| Compound | Space group | Case | Functional | Remark | Result |
|---|---|---|---|---|---|
| V2Mo5 | C2/m | - | r2SCAN meta-GGA | - | lattice constant a 9.797 Å; lattice constant b 3.105 Å; lattice constant c 6.928 Å; density 9.257 g/cm³; mean distance to the nearest neighbour 2.676 Å; β of the conventional cell 98.01 ° |
| Ti5Si3 | P63/mcm | Al substituting for Si, 1 in 18 | r2SCAN meta-GGA | - | lattice constant a 7.459 Å; lattice constant c 5.119 Å; mean distance from the doped site to its 11 nearest neighbours 2.743 Å; change in volume per atom 0.549 % |
| In<sub>4</sub>N<sub>3</sub>P | Pm | S atom occupying a P lattice site, sublattice concentration 1/4 | r2SCAN meta-GGA | - | lattice constant a 6.036 Å; lattice constant b 3.675 Å; lattice constant c 6.442 Å; mean distance from the doped site to its 4 nearest neighbours 2.529 Å; change in volume per atom 0.383 % |
| Cd5ZnS3Se3 | R3 | Bi substituting for Se (site 3 of 3), 1 in 12 | r2SCAN meta-GGA | - | lattice constant a 7.245 Å; lattice constant c 20.77 Å; mean distance from the doped site to its 4 nearest neighbours 2.801 Å; change in volume per atom 1.076 % |
| SeO2 | Pmc21 | Pb substituting for Se (site 2 of 2), 12.5% Pb | rVV10 | - | lattice constant a 5.323 Å; lattice constant b 4.046 Å; lattice constant c 8.584 Å; mean distance from the doped site to its 3 nearest neighbours 2.181 Å; change in volume per atom 4.840 % |
| Al<sub>5</sub>NAs<sub>4</sub> | Cm | - | r2SCAN meta-GGA | - | lattice constant a 12.69 Å; lattice constant b 3.840 Å; lattice constant c 9.388 Å |
| Al<sub>4</sub>CoRu<sub>3</sub> | P4/mmm | - | r2SCAN meta-GGA | - | lattice constant a 2.950 Å; lattice constant c 11.79 Å |
| Ag<sub>3</sub>AuPt<sub>2</sub> | P-3m1 | Pb atom occupying an Ag lattice site, sublattice concentration 1/18 | r2SCAN meta-GGA | - | lattice constant a 5.687 Å; lattice constant c 7.134 Å; mean distance from the doped site to its 12 nearest neighbours 2.926 Å; change in volume per atom 1.512 % |
| cubic La2O3 | Ia-3 | Nb substituting for La (site 1 of 2), 1 in 16 | r2SCAN meta-GGA | - | lattice constant a 11.28 Å; mean distance from the doped site to its 6 nearest neighbours 2.116 Å; change in volume per atom -2.727 % |
| Pd<sub>2</sub>LaMg<sub>10</sub> | P-1 | - | r2SCAN meta-GGA | - | lattice constant a 5.726 Å; lattice constant b 7.436 Å; lattice constant c 7.794 Å |
| InNi<sub>3</sub> | P6<sub>3</sub>/mmc | Pd atom occupying an In lattice site, sublattice concentration 1/6 | r2SCAN meta-GGA | - | lattice constant a 5.257 Å; lattice constant c 4.184 Å; mean distance from the doped site to its 12 nearest neighbours 2.592 Å; change in volume per atom -1.137 % |
| Ga<sub>3</sub>AgAu<sub>4</sub>La<sub>2</sub> | C222 | Si atom occupying a Ga lattice site (4-fold site), sublattice concentration 1/9 | r2SCAN meta-GGA | - | lattice constant a 6.379 Å; lattice constant b 6.403 Å; lattice constant c 10.38 Å; mean distance from the doped site to its 4 nearest neighbours 2.545 Å; change in volume per atom -0.636 % |
| CoLi<sub>6</sub>O<sub>4</sub> | P4<sub>2</sub>/nmc | Zn atom occupying a Li lattice site (site 2 of 2), sublattice concentration 1/24 | HSE06 hybrid DFT | - | lattice constant a 6.567 Å; lattice constant c 4.652 Å; mean distance from the doped site to its 4 nearest neighbours 2.003 Å; change in volume per atom 3.036 % |
| Se<sub>2</sub>Te | C2 | - | rev-vdW-DF2 | doubtful | lattice constant a 7.333 Å; lattice constant b 4.129 Å; mean distance to the nearest neighbour 2.570 Å; mean distance from Te to its 2 nearest neighbours 2.687 Å |
| Zn<sub>2</sub>Si<sub>2</sub>As<sub>3</sub>Sb | C2 | - | r2SCAN meta-GGA | - | lattice constant a 12.49 Å; lattice constant b 5.717 Å; lattice constant c 5.743 Å |
| SrPdSi3 | I4mm | Sn substituting for Si (5-fold site), 1 in 27 | r2SCAN meta-GGA | - | lattice constant a 4.328 Å; mean distance from the doped site to its 5 nearest neighbours 2.770 Å; change in volume per atom 1.613 % |